Computed values

formula  system  theory  outward z-displacement of MoO at time 9.31 fs [Å]  outward z-displacement of MoO at time 20.25 fs [Å]  outward z-displacement of MoO at time 32.72 fs [Å]  outward z-displacement of MoO at time 46.12 fs [Å]  outward z-displacement of MoO at time 60.26 fs [Å]  outward z-displacement of MoO at time 75.11 fs [Å]
monolayer of MoS2, then modified (S replaced by O: 2.9 per nm²)  recoil ejection of MoO from the surface, kick along the outward normal to the group MoO as a whole with ligands that it shared with its neighbours, which has 4 Mo-S, 1 Mo-O and 2 O-Mo bonds to the surface and whose Mo lies 1.66 Å below the highest atom, 1.40 nm² cell at 0 K, one trajectory after a recoil of 19.29 eV  r2SCAN molecular dynamics  0.520  1.03  1.51  2.01  2.52  3.00